Simulation summary

According to HSE06 hybrid DFT, the tin-vacancy pair (Sn_Si–V_O) in quartz (silicon(IV) oxide) (space group P3221) (charge +1, spin 1/2, about C1 symmetry, nucleus: O with 1 Si at 1.60 Å and 1 Sn at 1.93 Å, 1.93 Å from the atom with the most spin) (remark: this charge is never the stable one) has a PAW-sphere p spin population of the atom of 0.056 electrons.

At the r2SCAN+rVV10 level, the etch step *IrCl3 + *Cl → IrCl4(g) (the Ir is an adatom, and takes Cl from the terrace) on Ir(111) bearing 3.9 terrace Cl per nm² (periodic surface cell, 1.02 nm² in area) (remark: not checked against measurements) shows a reaction energy with the products still adsorbed of 0.32 eV and an energy of reaction forming the adsorbed product, lowest-energy structure found of -0.22 eV.

According to r2SCAN+rVV10, the reaction N-H* + Hf(NEt2)4 → N-Hf(NEt2)3* + HNEt2 (first ligand exchange) on (0001) surface of β-Si3N4 covered by 6.0 NH2 and 6.0 NH per nm² (slab model with a 1.50 nm² lateral cell) (remark: not checked against measurements) has an adsorption energy before reaction (negative if bound) of -0.99 eV, a reaction energy after desorption of the gaseous product, relative to the separated reactants of -0.57 eV, a reaction energy from separated reactants to separated products, best site found of -0.68 eV and a reaction energy from separated reactants to adsorbed products, before desorption of -0.01 eV.

According to RPBE//rev-vdW-DF2, *Ni(CH2CHCH2)2 → *Ni(CH2CHCH2)(CH2CCH2) + *H on NiSi2(111) (Si-terminated) (remark: the barrier may be too low, as DFT didn't follow the whole path) has a forward activation barrier from the adsorbed reactant of 1.41 eV and an E_TS relative to the gas-phase reactant of -0.11 eV.

At the RPBE//r2SCAN+rVV10 level, the clean Al(111) surface after uptake of 4.8 Cl atoms/nm² (periodic surface cell, 0.83 nm² in area) (remark: a rebuilt layer, which a real surface needn't reach; r2SCAN+rVV10 missed its lab check on level shifts) shows a WF of 5.05 eV and a work function change relative to the unmodified surface of 1.03 eV.

At the harmonic transition-state theory on optB88-vdW//rev-vdW-DF2 level, CH3CH(C)NC(CH3)N* → CH3C(N)N* + CH3CHC* on Co(0001) (remark: the same calculation in rev-vdW-DF2 missed its lab check on barriers) shows a log10 of the forward rate constant in s⁻¹ at 200 °C of 5.3, a log10 of the forward rate constant in s⁻¹ at 300 °C of 6.7, a log10 of the forward rate constant in s⁻¹ at 400 °C of 7.7 and a log10 of the backward rate constant in site⁻¹ s⁻¹ at 300 °C and unit coverages of 4.6.

At the PBEsol on rescaled r2SCAN geometries level, a free-standing 0.62 nm thick (111) film of Cu (copper) (space group Fm-3m) (3 atomic planes, ordered array of 9 N adatoms per nm² on the upper surface, at 300 K, current flow in the [10-1] direction) (remark: not checked against measurements) shows a ballistic Landauer conductance per unit width at μ − E_F = -0.2 eV of 5.34 G₀/nm, a ballistic Landauer conductance per unit width at μ − E_F = -0.1 eV of 5.62 G₀/nm, a ballistic Landauer conductance per unit width at μ − E_F = +0.1 eV of 4.94 G₀/nm and a ballistic Landauer conductance per unit width at μ − E_F = +0.2 eV of 4.06 G₀/nm.

According to transition-state theory on r2SCAN+rVV10 (no better than guessing on published processes), the initial uptake of bis(diethylamino)silane with no inhibitor on bare Mo(110) surface relative to amorphous SiO2 with 4.1 OH nm⁻² (at 10 Pa precursor) (remark: this method missed its lab check on sticking probabilities; first steps on ideal surfaces, not a film's selectivity; one patch of a glass that a learned potential made; the reference surface relaxed to a lower form; the slab has a lower form; this approach missed its lab check on selectivity; uptake on Mo(110) may be too high) has a log10 of the relative uptake rate on Mo(110) versus SiO2 at 150 °C of 0.3, a log10 of the relative uptake rate on Mo(110) versus SiO2 at 250 °C of 1.5 and a log10 of the relative uptake rate on Mo(110) versus SiO2 at 350 °C of 2.6.

According to a collision-limit estimate on ωB97M-V//PBE0-D3(BJ), the gas-phase reaction GeCl(NMe2)3 → Ge(NMe2)3 + Cl (remark: not checked against measurements) has an upper-limit estimate of log10(k_∞ / s⁻¹) at T = 200 °C of -29.0, an upper-limit estimate of log10(k_∞ / s⁻¹) at T = 300 °C of -21.0 and an upper-limit estimate of log10(k_∞ / s⁻¹) at T = 400 °C of -15.4.

According to harmonic transition-state theory on rev-vdW-DF2, the reaction CHCHC(O)CHCC* → CCHC(O)CHCC* + H* on Rh(211) (remark: this method missed its lab check on barriers) has a log10 of the forward rate constant in s⁻¹ at 200 °C of 8.4, a log10 of the forward rate constant in s⁻¹ at 300 °C of 9.2, a log10 of the forward rate constant in s⁻¹ at 400 °C of 9.8 and a log10 of the backward rate constant in site⁻¹ s⁻¹ at 300 °C and unit coverages of 5.8.

According to r2SCAN with half a core hole, an O atom (neighbours Ga at 1.85 Å (which has 4 O), Zn at 2.11 Å (4 O), Zn at 2.14 Å (4 O), In at 2.17 Å (6 O)) in amorphous InGaZnO4 (defect-free, quenched sample 2, 1 eV broadening, energy scale calibrated to ZnO's measured peak) (remark: such values missed their lab check; a learned potential made the glass) has an E_onset (O K-edge, σ = 0.25 Mb) of 532.61 eV, an E_centroid (O K-edge XAS, 528–548 eV) of 538.50 eV, an energy position of peak 1 of 3 in the O K-edge X-ray absorption near-edge structure of 534.9 eV, an O K-edge absorption peak energy (2nd of 3 peaks) of 536.1 eV and an energy position of peak 3 of 3 in the O K-edge absorption spectrum of 537.8 eV.

According to rev-vdW-DF2, c-[CH2CH2CH2CHCHCH] adsorbed on RuAl(100) with Al termination has a closest C(ads)–Al(surf) contact of 2.26 Å and a longest intra-adsorbate C-C bond length of 1.53 Å.